DFT results

InGaP2 (space group P3m1), +0.75% biaxial strain in the (0001) plane by GGA-PBEsol → hole mass (harmonic mean over directions) 0.177 m_e, energy relative to the unstrained cell 1.237 meV/atom, mean in-plane stress, positive in tension 1.152 GPa
VTi3S4Te4 (space group P3m1), on the lattice of VSn3S4Te4 by PBEsol+DMFT → largest lasting moment of a d shell in the paramagnet 1.681 μB, largest instantaneous moment of a d shell 2.454 μB, mass enhancement of the quasiparticles 2.436
CuZr₂Sb₃ (space group P-4m2), +2% biaxial strain parallel to (001) by GGA-PBEsol → strain normal to the (001) plane -1.700 %
Ag₆CdGa (space group P4/mmm) by r2SCAN meta-GGA → bulk modulus 98 GPa
Nb3Mn8Zn (space group P3m1) by HSE06 hybrid DFT (remark: doubtful: the average over energy may be far from the value at the Fermi level itself, and can even change the other way) → density of states within about 0.4 eV of the Fermi level 0.635 states/eV per atom
SnPbSeTe (space group I-4m2) by MACE-MPA-0 (machine-learned potential) → energy of formation -0.4 eV per atom
Hg5Al2 (space group C2/c) by v2-sregTM → calculated band gap 0.0 eV
Na₂LiMnH₆ (space group P-3m1) by HSE06 hybrid DFT → largest spin moment on one atom 2.100 μB